Computed values

We ran CCSD(T) with measured sublimation enthalpies and rev-vdW-DF2's formation energy of the solid on the balanced reaction 5 TiI₄ + 32 SiHCl₃ → Ti₅Si₃ + 9 SiCl₄ + 20 SiCl₃I + 16 H₂ (solid Ti₅Si₃, all other species gaseous) and found that its reaction enthalpy at 298 K is 2.47 eV.
When a nearest-neighbor S_Ge–Oᵢ pair in alpha-germanium (at the measured lattice, charge +2, Cs symmetry, local vibrational mode: the 2nd highest of 3) is calculated with DFT-PBEsol, the harmonic wavenumber (64-site cell, one k-point) is 431 cm-1.
When the Ta_Ga defect in cubic gallium arsenide (net spin moment: 1 μB for charge +1, 2 μB for charge 0) is calculated with DFT-HSE06 (remark: from an extrapolated curve; such barriers missed their lab check, and real ones can be far lower), the classical capture barrier from the configuration-coordinate curves (hole capture at charge 0) is 0.62 eV.
When the Σ51 (117)[1-10] symmetric tilt grain boundary in fcc Cu (0 K tensile test normal to the GB at fixed cross section, bicrystal model with 48 sites, 2.5 Å smallest width and 12 Å GB spacing, plane waves up to 450 eV, elongation relative to the clean bicrystal, tension positive) is calculated with DFT-r2SCAN, the normal stress (at 16.5% strain) is 17.3 GPa and the normal stress (at 17.25% strain) is 17.5 GPa.
We ran DFT (LDA) on antipolar Pbca-Hf₀.₅Zr₀.₅O₂ with 3.12% of the host cations replaced by zinc and 1.56% of the oxygen sites left vacant to compensate (epitaxially strained to the (001) plane of the polar phase at +2% biaxial strain, in its own lowest-energy orientation, single Zr₁₆Hf₁₅ZnO₆₃ SQS) (remark: not checked against measurements) and found that its energy relative to the polar Pca21 film is -22.4 meV per formula unit.
When a Ga atom (bonded to 4 O; 3.81 Å from the defect) at an O vacancy holding one H (charge -1; as H on metal; the missing O was bonded to 2 In, 1 Ga and 1 Zn; nearest metals Zn at 1.9 Å, In at 2.3 Å, In at 2.3 Å, Ga at 2.5 Å and In at 3.4 Å) in amorphous mixed oxide of indium, gallium and zinc in the atomic proportions 1:2:1 is calculated with LAK on r2SCAN geometries (remark: such values missed their lab check; a learned potential made the glass; it may ionize in a larger cell; metals trap two of the electrons, and in HSE06 such forms are almost never as stable as charge +1), the quadrupole coupling C_Q of ⁷¹Ga is 12.6 MHz.
When O_i point defect near the interface of a-HfO₂ on a-InGaZnO₄ (3.8 Å into amorphous HfO₂ from interface 1, bonded to 3 Hf at charge +2 and to 1 Ga + 2 Hf + 1 In at charge -2) is calculated with DFT-HSE06 (remark: one site in one model; one charge is only metastable; the defect moves or rebonds away from this site; this method missed its lab check), the transition level above valence band of amorphous InGaZnO4 (0/-1) is 2.95 eV, the transition level below conduction band of amorphous InGaZnO4 (0/-1) is -0.33 eV, the transition level above valence band of amorphous HfO2 (0/-1) is 2.64 eV and the transition level below conduction band of amorphous HfO2 (0/-1) is 2.91 eV.
When the reaction BF* → B* + F* on Pt(111) is calculated with RPBE//rev-vdW-DF2 (remark: not checked against measurements), the reaction energy (each species adsorbed separately) is 2.82 eV.
We ran ωB97X-D3(BJ) on the gas-phase protolysis Ir(CH2CHCHCH2)Cp + N2H4 → Ir(CH2CHCHCH2)(NH2NH) + CpH and found that its activation entropy at 298 K and 1 bar (from separated reactants, singlet path) is -181.9 J/(mol K) and its zero-point contribution to the activation enthalpy (from separated reactants, singlet path) is -8.0 kJ/mol.
We ran LAK with a full core hole on r2SCAN geometries on the mean spectrum of 8 random O atoms in amorphous mixed oxide of indium, gallium and zinc in the atomic proportions 2:2:1 (non-defective cell, melt-quench realization 5, spectrum broadened by 1 eV, photon energies calibrated using the experimental ZnO peak) (remark: not checked against measurements; a learned potential made the glass) and found that its peak cross-section of the O K-edge absorption (the only peak) is 0.98 Mb.
When a primary Mg recoil in magnesium oxide [Fm3̄m] (184-atom simulation box at 0 K, 6 bonded O neighbours, impulse along [-1 -0.88 -0.23] at 42° to the direction towards one of them, Mg atom 2.9 Å forward along the recoil axis and 0.6 Å off it) is calculated with RPBE molecular dynamics (remark: the same calculation in r2SCAN missed its lab check in oxides), the threshold displacement energy (for any lasting damage) is 44.8 eV.
We ran DFT-HSE06 on interstitial P in B4C [Cm] (with the pure elements as reservoirs) (remark: a lower state may be missing; not checked against measurements) and found that its formation energy with Fermi level at valence band top (charge -3) is 15.52 eV.
When Na diffusion via vacancies in Ti₂AlN [P6₃/mmc] (replacing aluminum, with an aluminum-site vacancy as its partner) is calculated with optB86b-vdW on r2SCAN geometries (remark: not checked against measurements; activation energies built on it missed their lab check), the migration barrier (within the (001) plane) is 0.70 eV and the top of the highest hop in which the guest moves (above the lowest guest-vacancy pair) is 0.38 eV.
When the gas-phase ligand exchange WCl5 + Ga(CH3)3 → W(CH3)Cl4 + Ga(CH3)2Cl is calculated with PBE0-D3(BJ)//ωB97X-D3(BJ) (remark: not checked against measurements; strong spin-orbit coupling is left out), the reaction enthalpy at 298 K is -58.4 kJ/mol.
When the gas-phase dissociative ionization e⁻ + Zr(NHMe)(NMe2)3 → Zr(NHMe)(NMe2)2 + NMe2⁺ (rearranged) + 2 e⁻ is calculated with r2SCAN-D4//ωB97X-D3(BJ) (remark: not checked against measurements), the thermochemical threshold energy at 0 K is 9.46 eV.
We ran optB86b-vdW on r2SCAN geometries on Rh diffusion via vacancies in iridium monosilicide [Pnma] (substitutional on the Ir site, paired with an Ir vacancy, b < a < c setting) (remark: the same calculation in r2SCAN missed its lab check; an upper bound) and found that its activation energy of diffusion at a fixed vacancy concentration is 2.65 eV.